Simulation summary

When trigonal Re3SnS6Se2 (P3m1, No. 156) is calculated with HISS+SOC, the density of states within about 0.4 eV of the Fermi level is 0.314 states/eV per atom. We ran DFT (PBEsol) on tetragonal ordered Ta0.5Nb2.5Ru (I4/mmm, No. 139) and found that its density of states within about 0.4 eV of the Fermi level is 0.694 states/eV per atom, its highest zone-centre vibration of the computed cell is 246.0 cm⁻¹ and its energy of mixing from Ta3Ru and Nb3Ru in the P4/mmm structure is 6.942 meV/atom.